Computed values

r²SCAN+U run on Ba2Co3O7 (barium cobalt oxide) [P-42_1m] (remark: the magnetic order is undecided) finished: maximum magnetic moment on an individual atom = 2.89 μB, saturation magnetization = 0.00 T